{"formula": "alpha-cristobalite SiO2", "sg": "P41212", "case": "(001) surface, 7.0 Å film", "lab value": "bulk SiO2 (phase not stated): band gap = 9.0 eV (indirect)", "xc": "DFT-PBEsol", "computed band gap [eV]": 3.61}
{"formula": "ScZr₃Sb₂P₂", "sg": "Cm", "xc": "DFT-PBEsol", "electronic density of states near the Fermi level (within about 0.4 eV) [states/eV per atom]": 0.497}
{"formula": "tungsten diselenide", "sg": "P6̄m2", "case": "neutral W vacancy (VW) (site 3 of 3), simulation box of 36 atoms", "xc": "optB88-vdW", "computed occupied-unoccupied gap [eV]": 0.000}
{"formula": "NbIr₅", "sg": "P2/m", "xc": "BEEF-vdW", "electronic density of states near the Fermi level (within about 0.4 eV) [states/eV per atom]": 0.727}
{"formula": "W₂Mo₁₃", "sg": "P1̄", "case": "(110) surface, 8.4 Å slab", "xc": "DFT-r2SCAN", "remark": "doubtful: a label or description may not fit the structure that was computed", "surface formation energy [J/m^2]": 3.47}
{"formula": "Pt₉Zn₂In", "sg": "P4/mmm", "case": "neutral Zn vacancy (VZn), simulation box of 24 atoms", "xc": "WC", "electronic density of states near the Fermi level (within about 0.4 eV) [states/eV per atom]": 0.805}
{"formula": "MgLa2GeO6", "sg": "R-3", "case": "Re substituting for Ge, 1 in 4", "xc": "TASK", "remark": "doubtful: differences from other cells or methods may come from unequal k-meshes, smearings or other settings", "largest on-site spin moment [μB]": 2.556}
{"formula": "Ta₄W", "sg": "I4/m", "case": "(100) surface, 7.3 Å slab", "xc": "GAM", "work function [eV]": 3.94}